Task: estimate the HSE06 + SOC result for p-type transport in LaMgSn2 in No. 121.
Answer: Seebeck coefficient at 900 K and a carrier concentration of 1e+18 cm⁻³ 12 uV/K, Seebeck coefficient at 900 K and a carrier concentration of 1e+19 cm⁻³ 12 uV/K, Seebeck coefficient at 900 K and a carrier concentration of 1e+20 cm⁻³ 14 uV/K and Seebeck coefficient at 900 K and a carrier concentration of 1e+21 cm⁻³ 28 uV/K

Q: What does HSE06 + SOC give for CB electrons in CaSi7N10 in No. 7?
A: The Seebeck coefficient at 900 K and a carrier concentration of 1e+18 cm⁻³ is -560 uV/K, the Seebeck coefficient at 900 K and a carrier concentration of 1e+19 cm⁻³ is -363 uV/K, the Seebeck coefficient at 900 K and a carrier concentration of 1e+20 cm⁻³ is -177 uV/K and the Seebeck coefficient at 900 K and a carrier concentration of 1e+21 cm⁻³ is -47 uV/K.

Task: estimate the r2SCAN + SOC result for p-type transport in ErAlGe in No. 63 (remark: The undoped crystal's own electrons and holes change the coefficient by 10 μV/K or more up to 10²¹ per cm³ at 300 K, up to 10²¹ at 600 K and up to 10²¹ at 900 K, and the second set's often at heavier doping and lower temperature too. Those values hang on the overlap, and on giving electrons and holes the same relaxation time. r2SCAN can close a real gap).
Answer: Seebeck coefficient at 900 K and a carrier concentration of 1e+18 cm⁻³ 14 uV/K, Seebeck coefficient at 900 K and a carrier concentration of 1e+19 cm⁻³ 14 uV/K, Seebeck coefficient at 900 K and a carrier concentration of 1e+20 cm⁻³ 14 uV/K and Seebeck coefficient at 900 K and a carrier concentration of 1e+21 cm⁻³ 13 uV/K

Q: What does HSE06 + SOC give for CB electrons in Zn3GaRhO6 in No. 160?
A: The Seebeck coefficient at 900 K and a carrier concentration of 1e+18 cm⁻³ is -502 uV/K, the Seebeck coefficient at 900 K and a carrier concentration of 1e+19 cm⁻³ is -306 uV/K and the Seebeck coefficient at 900 K and a carrier concentration of 1e+20 cm⁻³ is -129 uV/K.

Q: What does r2SCAN + SOC give for p-type transport in HfSi2O6 in No. 15?
A: The Seebeck coefficient at 900 K and a carrier concentration of 1e+18 cm⁻³ is 829 uV/K, the Seebeck coefficient at 900 K and a carrier concentration of 1e+19 cm⁻³ is 630 uV/K, the Seebeck coefficient at 900 K and a carrier concentration of 1e+20 cm⁻³ is 432 uV/K and the Seebeck coefficient at 900 K and a carrier concentration of 1e+21 cm⁻³ is 235 uV/K.

Q: What does r2SCAN + SOC give for electrons in Bi2SeS2 in R-3m (remark: The undoped crystal's own electrons and holes change the coefficient by 10 μV/K or more up to 10¹⁸ per cm³ at 600 K and up to 10¹⁹ at 900 K, and the second set's often at heavier doping and lower temperature too. Those values hang on the gap, and on giving electrons and holes the same relaxation time. r2SCAN usually makes a gap too narrow. HSE06 gives these bands a gap of 0.62 eV)?
A: The Seebeck coefficient at 900 K and a carrier concentration of 1e+18 cm⁻³ is -119 uV/K, the Seebeck coefficient at 900 K and a carrier concentration of 1e+19 cm⁻³ is -196 uV/K and the Seebeck coefficient at 900 K and a carrier concentration of 1e+20 cm⁻³ is -129 uV/K.

Task: estimate the HSE06 + SOC result for p-type transport in Li2B4O7 in No. 110 (remark: The holes are so heavy that they may hop rather than move in bands, which the calculation assumes).
Answer: Seebeck coefficient at 900 K and a carrier concentration of 1e+18 cm⁻³ 809 uV/K, Seebeck coefficient at 900 K and a carrier concentration of 1e+19 cm⁻³ 611 uV/K, Seebeck coefficient at 900 K and a carrier concentration of 1e+20 cm⁻³ 412 uV/K and Seebeck coefficient at 900 K and a carrier concentration of 1e+21 cm⁻³ 209 uV/K

Task: estimate the r2SCAN + SOC result for holes in La2MgGeO6 in R-3.
Answer: Seebeck coefficient at 900 K and a carrier concentration of 1e+18 cm⁻³ 862 uV/K, Seebeck coefficient at 900 K and a carrier concentration of 1e+19 cm⁻³ 663 uV/K, Seebeck coefficient at 900 K and a carrier concentration of 1e+20 cm⁻³ 465 uV/K and Seebeck coefficient at 900 K and a carrier concentration of 1e+21 cm⁻³ 266 uV/K